compound, space group, method, computed band gap [eV]
Ba2HfSe4, #139, HSE06, 1.19
K3SbSe3S, #36, HSE06, 2.52